We ran DFT-PBE on Sc$_{2}$Ni$_{2}$In in P4/mbm, no. 127 and found that its volume is 17.2 Å³/atom.
We ran DFT-PBEsol on an isolated sheet of MoVS$_{4}$ (in-plane uniaxial ε = +0.8%, ⊥ shortest lattice translation) and found that its lattice constant a is 3.131 Å, its lattice constant b is 5.489 Å, its mean distance to the nearest neighbour is 2.347 Å, its height between the outermost atoms is 3.044 Å, its shortest distance from Mo to its first shell of neighbours is 2.384 Å and its longest distance from Mo to its first shell of neighbours is 2.385 Å.
We ran revPBE+D3(BJ) on ordered AlSe$_{0.75}$S$_{0.25}$ in P3m1, no. 156 and found that its calculated band gap is 1.13 eV.
When Li$_{2}$TaNbO$_{6}$ in R3, no. 146 (pressurized to 4 GPa) is calculated with DFT-PBEsol, the change in volume is -2.978 %.
When 4H-silicon carbide (under biaxial strain of +1.5% in the (0001) plane) is calculated with DFT (LDA), the lattice constant a is 3.112 Å, the lattice constant c is 10.01 Å, the density is 3.173 g/cm³, the mean distance to the nearest neighbour is 1.888 Å, the shortest distance from C to its first shell of neighbours is 1.885 Å and the longest distance from C to its first shell of neighbours is 1.900 Å. In experiments on unstrained SiC (4-layer polytype, P63mc), the density is 3.19 g/cm³ (ceramic, sintered, mixed 4H/6H, powder with 0.22 wt% O). In experiments on unstrained SiC (4H, P63mc), a = 3.08 Å (may contain about 1 at% Al, X-ray diffraction).
When Ti$_{2}$PdZn in P4/mmm, no. 123 (under biaxial strain of +2% in the (001) plane) is calculated with DFT-PBEsol (remark: doubtful), the energy relative to the unstrained cell is 2.829 meV/atom.
We ran PET-MAD-S 1.6+D3(BJ) (machine-learned potential) on Sn$_{3}$S$_{4}$Se$_{2}$ in P3m1, no. 156 (remark: without LO-TO splitting) and found that its top optical phonon is 355 cm-1.
When HfTaSi$_{2}$ in R$\bar{3}$m, no. 166 (uniaxial [11$\bar{2}$0] strain of +2%, laterally clamped) is calculated with DFT-PBE, the density of states within about 0.2 eV of the Fermi level is 0.535 states/eV per atom and the mean Fermi velocity is 4.708 10⁵ m/s.
We ran GW (G0W0@PBEsol) on wurtzite aluminum nitride (+1% [0001] uniaxial strain) and found that its calculated band gap is 5.75 eV. In experiments on unstrained AlN (2H, P63mc), the band gap is 6.2 eV (direct).
We ran DFT-PBEsol on Ti$_{3}$Ta$_{3}$Al$_{2}$C$_{4}$ in P3m1, no. 156 and found that its energy of formation is -0.80 eV/atom.
We ran PBE+D3(BJ) on Ag$_{3}$AuI$_{4}$ in P3m1, no. 156 (under biaxial strain of -0.5% in the (0001) plane) and found that its energy relative to the unstrained cell is 0.285 meV/atom and its mean in-plane stress, positive in tension is -0.285 GPa.
We ran DFT-PBEsol on Zn2TeS in P-4m2 and found that its lowest optical phonon at the zone centre (negative if imaginary) is 67.39 cm⁻¹.